DFT results

amorphous InGaZnO$_4$ with a low mass density of 5.53 g cm⁻³, O atom (bonded to 2 Ga and 1 Zn; 3.97 Å from the defect) at an O vacancy (charge +2; the missing O was bonded to 2 In and 1 Ga; nearest metals In at 2.2 Å, Ga at 2.3 Å, In at 2.4 Å, In at 3.3 Å and Ga at 3.6 Å)
functional: r2SCAN
remark: not checked against measurements; a learned potential made the glass; without the cell's charged background, about 0.2 eV higher per unit of positive charge; with the core hole its sign may differ
initial-state O 1s core-level binding energy shift relative to the O average in the defect-free film: 0.59 eV
change in the atom's initial-state O 1s binding energy on introducing the defect: -0.01 eV